Simulation summary

Task: estimate the MACE-MPA-0 (machine-learned potential) result for In4GaP3As2 [R3m].
Answer: energy of formation -0.24 eV/atom

Q: What does WC give for Al2Au3Mg4Pd [C2, monoclinic] (remark: doubtful: it includes the strain energy of another functional's geometry)?
A: The energy of formation is -0.52 eV/atom.

Q: What does r2SCAN meta-GGA give for Cr2MoN4V [P3m1, trigonal] ((0001) plane strained biaxially by +1.6%)?
A: The lattice constant a is 2.804 Å, the lattice constant c is 10.45 Å, the density is 7.162 g/cm³, the mean distance to the nearest neighbour is 2.069 Å, the shortest distance from N to its first shell of neighbours is 2.040 Å and the longest distance from N to its first shell of neighbours is 2.136 Å.

Task: estimate the r2SCAN+SOC result for HfSiTa [P4/nmm, tetragonal].
Answer: density of states within about 0.4 eV of the Fermi level 0.397 states/eV per atom

Task: estimate the HSE06 hybrid DFT result for MoCuAl4 [R-3m] (remark: doubtful: it includes the strain energy of another functional's geometry).
Answer: energy of formation 0.10 eV/atom

Q: What does PET-MAD-S 1.6 (machine-learned potential) give for Al2B2GaN5 [Cm, monoclinic] (remark: without LO-TO splitting)?
A: The top optical phonon is 1015 cm-1.

Task: estimate the PET-OMat-S (machine-learned potential) result for CaGaInLa [F-43m, cubic].
Answer: lowest optical phonon at the zone centre (negative if imaginary) 87.39 cm⁻¹

Task: estimate the PET-MAD-S 1.6 (machine-learned potential) result for SrAgZnAl2 [Imm2].
Answer: energy of formation -0.27 eV/atom